With transition-state theory on r2SCAN+rVV10 (no better than guessing on published processes), we obtain for the initial uptake of tetrakis(dimethylamido)hafnium with no inhibitor on bare W(110) versus hydroxylated monoclinic HfO2(-111), with 2.3 terminal OH and 2.3 bridging OH per nm² (10 Pa precursor partial pressure) (remark: this method missed its lab check on sticking probabilities; first steps on ideal surfaces, not a film's selectivity; this approach missed its lab check on selectivity; uptake on W(110) may be too high; uptake on crystalline HfO2 may be too high) a log10 of the uptake rate on W(110) over that on crystalline HfO2 (150 °C) of 0.0, a log10 of the uptake rate on W(110) over that on crystalline HfO2 (250 °C) of 0.0 and a log10 of the uptake rate on W(110) over that on crystalline HfO2 (350 °C) of 0.0.